{"compound": "4H-SiC", "system": "Cr_Si center, 4H polytype, neutral defect on the hexagonal Si site with 2 unpaired electrons, orientational average", "method": "HSE06 (partly with r2SCAN force constants) + T-matrix and Boltzmann transport", "remark": "the same calculation in r2SCAN missed its lab check; leaves out scattering by the defect's spin or reorientation; from a small supercell, whose images affect the defect strongly", "defect concentration at which κ_latt(300 K) is 10% below its defect-free value [per cm³]": 7.3e+18, "defect concentration at which κ_latt(300 K) is 50% below its defect-free value [per cm³]": 1.5e+20}